Computed values

PdSeCl [C2/m] by HSE06 hybrid DFT → calculated least direct gap 2.45 eV
TlSe-type InGaSe2 by HSE06 hybrid DFT → calculated least direct gap 0.30 eV